Calculated properties

- low-density amorphous InGaZnO4 (5.53 g/cm³), In atom (neighbours O at 2.08, 2.16, 2.17, 2.22, 2.27 and 2.30 Å; nearest metal Zn at 3.01 Å; 4.14 Å from the defect) at an O vacancy with one H 2.1 Å away (charge 0; as H on metal; the missing O was bonded to 2 In and 1 Zn; the metals nearest to the vacant site are In at 2.1 Å, In at 2.1 Å, Zn at 2.4 Å, Zn at 3.6 Å and Zn at 3.6 Å): HSE06 on r2SCAN geometries (remark: not checked against measurements; a learned potential made the glass; the structure isn't a minimum in HSE06; it may ionize in a larger cell; this method's Ga and In couplings were 30 to 70% too small in two measured radicals; the isotropic part lacks core polarization; this form is never the stable one in HSE06) ¹¹⁵In hyperfine tensor average (A_xx + A_yy + A_zz)/3 145 MHz, ¹¹⁵In HFCC (smallest-magnitude principal component) 141 MHz, intermediate-magnitude principal value of the ¹¹⁵In hyperfine tensor 142 MHz, principal value of A(¹¹⁵In) with the largest magnitude 152 MHz